According to DD-r²SCAN, Hf on Al's site next to Zr on Al's site in wurtzite AlN (space group P63mc) (in its lowest form at each charge) (remark: not checked against measurements) has a relaxation volume (charge 0) of 17.8 Å³, a slope of the formation energy with tensile biaxial strain in the (001) plane (charge 0) of -546 meV/% and a slope of the formation energy with tensile strain under uniaxial stress along [100] (charge 0) of -195 meV/%.
At the PBEsol level, the point defect Cu_i in alpha-CaF2 (most stable configuration on the diffusion path) (remark: a rival form or path lies close; not checked against measurements) shows a relaxation volume (charge +2, Fermi level at the valence band top) of 20.1 Å³ and a relaxation volume (charge +2, Fermi level at the conduction band bottom) of 41.8 Å³.
According to r2SCAN, the Cl_O–Si_Al pair in α-Al2O3 (space group R-3c, No. 167) (ground-state structure at each charge state q) (remark: the pair may not be bound; not checked against measurements) has a relaxation volume (charge +2, Fermi level at the valence band top) of 10.7 Å³, a relaxation volume (charge +2, Fermi level at the conduction band bottom) of 26.6 Å³, a slope of the formation energy with tensile biaxial strain in the (001) plane (charge +2, Fermi level at the valence band top) of -92 meV/%, a slope of the formation energy with tensile strain under uniaxial stress along [100] (charge +2, Fermi level at the valence band top, minimum over orientations) of -41 meV/% and a slope of the formation energy with tensile strain under uniaxial stress along [100] (charge +2, Fermi level at the valence band top, maximum over orientations) of -19 meV/%.
At the r2SCAN level, the Be_Si–P_Si pair in 4H-SiC (ground-state structure at each charge state q) (remark: not checked against measurements) shows a relaxation volume (charge 0) of -3.1 Å³, a slope of the formation energy with tensile biaxial strain in the (001) plane (charge 0) of 98 meV/%, a slope of the formation energy with tensile strain under uniaxial stress along [100] (charge 0, minimum over orientations) of 18 meV/% and a slope of the formation energy with tensile strain under uniaxial stress along [100] (charge 0, maximum over orientations) of 52 meV/%.
At the HSE06 level, Ag on Zn's site next to S on O's site in wurtzite ZnO (space group P63mc) (in its lowest form at each charge) (remark: not checked against measurements) shows a relaxation volume (charge 0) of 17.6 Å³, a slope of the formation energy with tensile biaxial strain in the (001) plane (charge 0) of -250 meV/% and a slope of the formation energy with tensile strain under uniaxial stress along [100] (charge 0) of -71 meV/%.
According to HSE06, the Sr_Hf–V_O pair in polar orthorhombic HfO2 (space group Pca2_1, No. 29) (ground-state structure at each charge state q) (remark: not checked against measurements) has a relaxation volume (charge 0) of 9.2 Å³, a slope of the formation energy with tensile biaxial strain in the (001) plane (charge 0) of -118 meV/% and a slope of the formation energy with tensile strain under uniaxial stress along [100] (charge 0) of -60 meV/%.
At the HSE06 level, the Sn_Si–V_Si pair in alpha-quartz SiO2 (ground-state structure at each charge state q) (remark: depends on the cell's size; energies and stresses disagree on it; not checked against measurements) shows a relaxation volume (charge 0) of -4.1 Å³.
At the HSE06 level, the Ca_Ga–Si_Ga pair in β-Ga2O3 (space group C2/m, No. 12) (ground-state structure at each charge state q) (remark: not checked against measurements) shows a relaxation volume (charge +1, Fermi level at the valence band top) of 8.8 Å³ and a relaxation volume (charge +1, Fermi level at the conduction band bottom) of 16.2 Å³.
According to HSE06, Al on Ge's site next to Sb on Ge's site in rutile GeO2 (space group P42/mnm) (in its lowest form at each charge) (remark: not checked against measurements) has a relaxation volume (charge 0) of 5.6 Å³, a slope of the formation energy with tensile biaxial strain in the (001) plane (charge 0) of -90 meV/% and a slope of the formation energy with tensile strain under uniaxial stress along [100] (charge 0) of -25 meV/%.
According to HSE06, the point defect Mn_i in c-BN (most stable configuration on the diffusion path) (remark: a rival form or path lies close; not checked against measurements) has a relaxation volume (charge +2, Fermi level at the valence band top) of 15.0 Å³ and a relaxation volume (charge +2, Fermi level at the conduction band bottom) of 16.1 Å³.
According to r2SCAN, the point defect He_i in cubic AlAs (most stable configuration on the diffusion path) (remark: not checked against measurements) has a relaxation volume (charge 0) of 4.0 Å³.
According to r2SCAN, the point defect Sb_Ga in zinc blende GaP (ground-state structure at each charge state q) (remark: not checked against measurements) has a relaxation volume (charge +1, Fermi level at the valence band top) of 16.2 Å³, a relaxation volume (charge +1, Fermi level at the conduction band bottom) of 13.1 Å³, a slope of the formation energy with tensile biaxial strain in the (001) plane (charge +1, Fermi level at the valence band top) of -102 meV/% and a slope of the formation energy with tensile strain under uniaxial stress along [110] (charge +1, Fermi level at the valence band top) of -50 meV/%.
At the DD-r²SCAN level, the C_O–Y_Hf pair in ordered Hf0.5Zr0.5O2 (space group Pc, No. 7) (alloy with ordered site occupancies, energetically preferred defect structure taken separately for each charge) (remark: not checked against measurements) shows a relaxation volume (charge +1, Fermi level at the valence band top) of 11.0 Å³, a relaxation volume (charge +1, Fermi level at the conduction band bottom) of 13.2 Å³, a slope of the formation energy with tensile biaxial strain in the (001) plane (charge +1, Fermi level at the valence band top) of -260 meV/% and a slope of the formation energy with tensile strain under uniaxial stress along [100] (charge +1, Fermi level at the valence band top) of -22 meV/%.
According to HSE06, the V_Te–V_Te pair in zinc blende ZnTe (ground-state structure at each charge state q) (remark: the pair may not be bound; not checked against measurements) has a relaxation volume (charge +4, Fermi level at the valence band top) of 72.0 Å³, a relaxation volume (charge +4, Fermi level at the conduction band bottom) of 142.1 Å³, a slope of the formation energy with tensile biaxial strain in the (001) plane (charge +4, Fermi level at the valence band top, minimum over orientations) of -202 meV/%, a slope of the formation energy with tensile biaxial strain in the (001) plane (charge +4, Fermi level at the valence band top, maximum over orientations) of -192 meV/%, a slope of the formation energy with tensile strain under uniaxial stress along [110] (charge +4, Fermi level at the valence band top, minimum over orientations) of -100 meV/% and a slope of the formation energy with tensile strain under uniaxial stress along [110] (charge +4, Fermi level at the valence band top, maximum over orientations) of -88 meV/%.
At the r2SCAN level, the Ag_Ta–V_Ta pair in WC-type TaN (most stable configuration on the diffusion path) (remark: not checked against measurements) shows a relaxation volume of -1.2 Å³.
At the r2SCAN level, Cu on Ga's site next to Ga on As's site in zinc-blende GaAs (space group F-43m) (in its lowest form at each charge) shows a relaxation volume (charge -1, Fermi level at the valence band top) of -2.7 Å³, a relaxation volume (charge -1, Fermi level at the conduction band bottom) of -20.4 Å³, a slope of the formation energy with tensile biaxial strain in the (001) plane (charge -1, Fermi level at the valence band top, minimum over orientations) of -11 meV/%, a slope of the formation energy with tensile biaxial strain in the (001) plane (charge -1, Fermi level at the valence band top, maximum over orientations) of 26 meV/%, a slope of the formation energy with tensile strain under uniaxial stress along [110] (charge -1, Fermi level at the valence band top, minimum over orientations) of -64 meV/% and a slope of the formation energy with tensile strain under uniaxial stress along [110] (charge -1, Fermi level at the valence band top, maximum over orientations) of 53 meV/%.